Task: estimate the r2SCAN0 result for ordered Sr<sub>2</sub>Ge<sub>0.125</sub>Si<sub>0.875</sub>O<sub>4</sub> (space group P1, no. 1).
Answer: mass density 4.66 g/cm3 and energy relative to the most stable decomposition products 2 meV atom⁻¹

Task: estimate the r2SCAN meta-GGA result for DyMn<sub>2</sub>SiC (space group Cmcm, no. 63) (remark: 4f moments left out).
Answer: largest site-resolved magnetic moment 2.22 Bohr magnetons, saturation magnetic polarisation J<sub>s</sub> 0.00 T, Fermi-level spin polarization magnitude 0.00 % and energetic preference for ferromagnetism over the lowest-lying alternative ordering -22 meV per magnetic atom

Q: What does G0W0@r2SCAN give for magnesium metagermanate ilmenite (start: r²SCAN, carriers: electrons)?
A: The G₀W₀ conduction-band effective mass in the light-mass direction is 0.34 m_0, the G0W0 electron effective mass along the heaviest direction is 0.39 m_0, the electron DOS effective mass (G0W0) is 0.35 m_0, the assured electron density-of-states effective mass (G0W0) is 0.35 m_0, the electron complexity factor (G0W0) is 1 and the assured Fermi surface complexity factor for electrons from G0W0 is 1.

As measured, InF3 (R-3c) has a cohesive energy of 4.31 eV per atom (heats of formation). As measured, InF3 (hexagonal, R-3c) has a density of 4.39 g/cm³ (298 K).
Q: What does r2SCAN meta-GGA give for indium trifluoride (space group C2/m, no. 12)?
A: The mass density is 4.64 g/cm3, the energy relative to the most stable decomposition products is 96 meV atom⁻¹ and the E<sub>coh</sub> per atom is 3.97 eV atom⁻¹.

Task: estimate the HSE06 hybrid DFT result for InGa7O12 (space group P-1).
Answer: calculated VBM–CBM gap 3.94 eV

Q: What does r2SCAN meta-GGA give for sodium sulfocyanate (0 1 1) (space group Pnma, no. 62)?
A: The surface energy is 0.13 J m⁻².

Task: estimate the HSE06+D3 result for TiTe7S16 (space group C2) (no spin).
Answer: mean atomic volume 24.0 Å³/atom

Experiment gives NdBi (Fm-3m) a formation enthalpy of -53.2 kcal/mol (NaCl type).
Q: What does r2SCAN+rVV10 give for NaCl-type neodymium monobismuthide?
A: The E<sub>f</sub> is -1.22 eV atom⁻¹.

Q: What does r2SCAN meta-GGA give for MnAu (space group P4/mmm, no. 123)?
A: The average formation energy E<sub>f</sub> for a vacancy set is 0.96 eV.

Q: What does the study of adsorption in HSE06 (starting from r2SCAN+rVV10's structures) give for Ag<sub>2</sub>SbSe<sub>3</sub> (0 1 0) (space group Pnma, no. 62)?
A: The HSE06-calculated hydrogen adsorption energy ΔE_H is -0.34 eV.

Q: What does r2SCAN meta-GGA give for WPd<sub>7</sub> (space group Fm-3m, no. 225)?
A: The E<sub>f</sub> is 0.01 eV atom⁻¹.

Task: estimate the r2SCAN+rVV10 result for LiRh<sub>2</sub>Zn<sub>3</sub> (space group Cmmm, no. 65).
Answer: E<sub>f</sub> -0.44 eV atom⁻¹

Q: What does r2SCAN meta-GGA give for V<sub>C</sub><sup>×</sup> in Nb<sub>3</sub>C<sub>2</sub> (space group Fddd, no. 70)?
A: The change in total cell magnetization due to one vacancy is 0.00 Bohr magnetons.

Task: estimate the r2SCAN meta-GGA result for Zr<sub>2</sub>Mn<sub>3</sub>Ni (21-31) (space group R-3m, no. 166).
Answer: work function φ 3.61 eV

Q: What does r2SCANh give for Cu<sub>8</sub>MnAl<sub>15</sub>O<sub>32</sub> (space group C2/m, no. 12)?
A: The mean atomic volume is 9.3 Å³/atom.

Task: estimate the HSE06 with spin-orbit coupling result for CaCd<sub>2</sub>Sb<sub>2</sub> (space group P-3m1, no. 164).
Answer: calculated VBM–CBM gap 0.56 eV